bare Co(0001) surface relative to amorphous SiO2 with 4.1 OH nm⁻², initial uptake of dicarbonyl(methylcyclopentadienyl)(nitrosyl)molybdenum with no inhibitor, p_precursor = 10 Pa by transition-state theory on r²SCAN+rVV10 (no better than guessing on published processes) (remark: this method missed its lab check on sticking probabilities; first steps on ideal surfaces, not a film's selectivity; one patch of a glass that a learned potential made; the slab has a lower form; this approach missed its lab check on selectivity; uptake on Co(0001) may be too high) → base-10 logarithm of the uptake rate on Co(0001) relative to SiO2 at 150 °C 13.4, base-10 logarithm of the uptake rate on Co(0001) relative to SiO2 at 250 °C 11.8, base-10 logarithm of the uptake rate on Co(0001) relative to SiO2 at 350 °C 10.7